Computed values

Task: estimate the PBEsol ΔSCF on r2SCAN+rVV10 geometries result for a surface Pt atom (bonded to 9 Pt, and to S of the adsorbate; 0.1 Å above the adsorbate-free surface's top heavy atom) beside intact adsorbed EtSH on bare Pt(111) (coverage 0.94 per nm²) (remark: its lab check passed, but had no case like this).
Answer: core-level Pt 4f7/2 binding energy (from the Fermi level, calibrated to one measured line) 71.49 eV and core-level Pt 4f7/2 binding-energy shift (relative to the substrate's own line) 0.42 eV